DFT results

Within DFT (r2SCAN), AlGa2Zn8 (#12) is found to have a Zn 3d electron count per atom (filled states) of 10, a mean energy of the filled zinc 3d states measured from the Fermi level of -7.91 eV, a Ga 4s electron count per atom (filled states) of 1.6, a mean energy of the filled gallium 4s states measured from the Fermi level of -6.34 eV, a Ga 4p electron count per atom (filled states) of 3.0 and a mean energy of the filled gallium 4p states measured from the Fermi level of -3.71 eV. Within DFT (r2SCAN), ordered CaMg0.8Zn0.2 (#123) is found to have a Zn 3d electron count per atom (filled states) of 10 and a mean energy of the filled zinc 3d states measured from the Fermi level of -7.11 eV.